Calculated properties

We ran DFT-r2SCAN on CaAgScS3 in P21/m and found that its electric field gradient V_zz at Sc is 0.90 ×10²¹ V/m², its Sc-site field-gradient asymmetry parameter is 0.53, its Sc quadrupolar coupling constant C_Q (absolute value) is 4.79 MHz and its highest pure quadrupole resonance frequency of scandium is 0.997 MHz.